Computed values

At the r2SCAN level, the (111) facet of bixbyite Al2O3 (Ia-3, cubic) shows a surface energy of 1.24 J/m². Experiment gives Al2O3 (phase not stated) a mean surface energy of 0.9 J/m².

At the r2SCAN+rVV10 level, HgAsP (C2221) shows an E_f of 0.03 eV atom⁻¹.

At the PBEsol level, CuPdTe2 (P-3m1) shows a shear modulus G of 28 GPa and an E-modulus of 76 GPa.

According to r2SCAN, Mg5Hf9N14 (C2/m) has an E_f of -1.74 eV atom⁻¹.

At the GW (G0W0@r2SCAN) level, trigonal AlSi2C2N (P3m1, trigonal) shows a calculated energy gap of 2.88 eV.

At the phonons alone in r2SCAN, at 300 K level, trigonal Ca12N (P-3m1, trigonal) shows a mean free path of conduction electrons at 300 K with the r2SCAN meta-GGA of 12.9 nm.

At the HSE06 level, tetragonal Li2Cu4TiWTe8 (I-4m2, tetragonal) shows an E_f of -0.46 eV atom⁻¹.

According to r2SCAN, KBa3VAs4 (P-43n) has a shear modulus G of 15 GPa and an E-modulus of 40 GPa.

According to Boltzmann equation in r2SCAN+rVV10, triclinic Si2Te3 (P1, triclinic) (temperature: 300) (remark: relaxed again to a b axis 6% shorter than its try's) has an average κL at 300 K (BTE, r2SCAN) of 0.82 W m⁻¹ K⁻¹, a mean relative phonon linewidth at 300 K (BTE, r2SCAN) of 1.20 % and a fraction of the phonon thermal conductivity carried by interband tunneling at 300 K (r2SCAN BTE) of 8.13 %.

At the r2SCAN+rVV10 level, rhombohedral TmCuZnS3 (R3m, rhombohedral) shows a shear modulus G of 38 GPa and an E-modulus of 100 GPa.

At the r2SCAN+rVV10 level, hexagonal BeHfSe2 (P6_3mc, hexagonal) shows a shear modulus G of 59 GPa and an E-modulus of 149 GPa.

According to Boltzmann equation in r2SCAN+U, with Ga's mass set to 27, orthorhombic Fe2Ga2As2O9 (Pbam, orthorhombic) (temperature: 300, mass of: Ga, mass: 27.0) (remark: without scattering by spins) has an orientation-averaged phonon thermal conductivity at 300 K from the Boltzmann transport equation using r²SCAN+U and a modified mass for one element of 6.74 W m⁻¹ K⁻¹, a lattice thermal conductivity along the most conductive direction at 300 K from the Boltzmann transport equation (r2SCAN+U, atomic mass of one element changed) of 8.88 W m⁻¹ K⁻¹, a smallest principal value of the lattice thermal conductivity tensor at 300 K from the Boltzmann transport equation with r²SCAN+U and a modified mass for one element of 4.60 W m⁻¹ K⁻¹, a r²SCAN+U Boltzmann-transport phonon thermal conductivity anisotropy factor (maximum/minimum) at 300 K with one element's atomic mass altered of 1.93, a directionally averaged lattice thermal conductivity of the isotopically pure crystal at 300 K from the Boltzmann transport equation using r²SCAN+U, with an altered atomic mass for one element of 6.80 W m⁻¹ K⁻¹ and a lattice thermal conductivity along the a axis at 300 K from the Boltzmann transport equation using r²SCAN+U, with the mass of one element altered of 4.60 W m⁻¹ K⁻¹.

At the Boltzmann equation in PET-MAD, on a structure that the potential relaxed and DFT didn't, with Y's mass set to 44 level, rhombohedral Y4Ni3ZrO14 (R-3m, rhombohedral) (temperature: 300, grain: 50, mass of: Y, mass: 44.0) shows a proportion of lattice thermal conductivity due to intermode tunnelling at 300 K (Boltzmann transport, ML interatomic potential, modified mass for one element) of 15.08 %, a proportion of heat-carrying phonon scattering due to 4-phonon interactions at 300 K (Peierls-Boltzmann equation, machine-learning force field, one element assigned a different mass) of 15.0 %, a κ-weighted median phonon MFP at 300 K with mass substitution on one element (Boltzmann transport, ML force field) of 34.7 nm, an a-axis phonon thermal conductivity κph at T = 300 K (Boltzmann transport, machine-learned force field, one element's mass artificially changed) of 4.42 W m⁻¹ K⁻¹, a κL along b at 300 K (BTE, MLIP, one element's mass modified) of 4.42 W m⁻¹ K⁻¹ and a MLIP-based κph parallel to c at 300 K from the Peierls–Boltzmann equation, with one element assigned a different atomic mass of 4.56 W m⁻¹ K⁻¹.

According to HSE06, monoclinic Cs3In2As3 (C2/m, monoclinic) has a calculated energy gap of 1.43 eV.

At the r2SCAN+rVV10 level, tetragonal CaSn4Se5 (I4/m, tetragonal) shows a compression modulus of 54 GPa.

According to r2SCAN+rVV10, monoclinic Bi9Te (C2/m, monoclinic) (ISPIN = 1) has an E_f of -0.02 eV atom⁻¹.

According to r2SCAN+rVV10, GeSiTe3 (P-3) has a crystal density of 4.80 g cm⁻³, an E_compound − E_competing phases of 28 meV/atom and a cohesive energy of 3.33 eV atom⁻¹.

At the r2SCAN level, cubic Ti2MnFe (Fm-3m, cubic) shows an E_f of -0.15 eV atom⁻¹.

According to r2SCAN, cubic IrBe2Al (Fm-3m, cubic) has an atomic volume of 10.9 A^3/atom.

At the G0W0@r2SCAN (with r2SCAN's spin-orbit coupling added) level, orthorhombic MgAl2SiAs4 (Pmc2_1, orthorhombic) shows a calculated Eg^dir (G0W0+SOC) of 2.46 eV and a calculated offset of the smallest direct gap above the band gap in G0W0 with SOC of 0.00 eV.

At the r2SCAN level, tetragonal CaY2Au6 (I4/mmm, tetragonal) shows a current spin polarization P (majority minus minority) of 0.00 %, a lowest intraband plasma frequency over all polarization directions of 3.67 eV, a largest principal value of the plasma frequency tensor of 4.37 eV, an electron mean free path–resistivity product λρ_0 of 19.8 10⁻¹⁶ Ω m², a ρλ along the best axis of 17.5 10⁻¹⁶ Ω m² and a worst-axis ρλ product of 26.8 10⁻¹⁶ Ω m².

At the r2SCAN level, orthorhombic Cd4OS3 (Pmn2_1, orthorhombic) shows a crystal density of 5.14 g cm⁻³, an E_compound − E_competing phases of 37 meV/atom and a cohesive energy of 2.87 eV atom⁻¹.

According to Boltzmann equation in PET-MAD, on a structure that the potential relaxed and DFT didn't, tetragonal LiGaTe2 (I-42d, tetragonal) (temperature: 300) has a Tr(κL)/3 at 300 K (BTE, ML interatomic potential) of 6.16 W m⁻¹ K⁻¹, a lattice contribution to the thermal conductivity at 300 K, maximum over all directions (Boltzmann transport, machine-learnt potential) of 7.52 W m⁻¹ K⁻¹, a lattice contribution to the thermal conductivity at 300 K, minimized over direction (Boltzmann equation, ML interatomic potential) of 5.48 W m⁻¹ K⁻¹, a κL anisotropy (max/min) at 300 K from the phonon BTE with an ML potential of 1.37, a κL,avg (300 K, isotopically pure, BTE, MLIP) of 6.35 W m⁻¹ K⁻¹ and a mode-averaged relative phonon linewidth ⟨Γ/ω⟩ (MLFF + BTE, 300 K) of 1.03 %.

According to r2SCAN+rVV10, the (02-21) surface of Ru2Se3S (R-3) has a surface energy of 1.72 J/m².